Ni10Al2SeS3 in Amm2 was studied in r2SCAN+rVV10, where its density equals 6.224 g/cm³, its mean distance to the nearest neighbour equals 2.262 Å, its lattice constant a equals 4.978 Å, its lattice constant b equals 4.978 Å, its lattice constant c equals 17.57 Å and its mean distance from Se to its 4 nearest neighbours equals 2.308 Å.
CuAgHgSnTe4 in C2 was studied in PBEsol, where its calculated band gap equals 0.00 eV.
Na2ZnSnS4 in I-42m was studied in PBEsol, where its hole mass (harmonic mean over directions) equals 1.556 m_e, its shear modulus (Hill average) equals 7.92 GPa, its Young's modulus (Hill average) equals 22.30 GPa, its elastic constant C11 equals 46.47 GPa, its elastic constant C12 equals 41.97 GPa and its elastic constant C13 equals 29.85 GPa.
Within LDA+U, the Rb2CuCl2Br2(110) surface in Cmce (film thickness 9.8 Å) is found to have a largest spin moment on one atom of 0.472 μB.